Calculated properties

Mg2W3O8 in P63mc / r2SCANh / calculated VBM–CBM gap 2.90 eV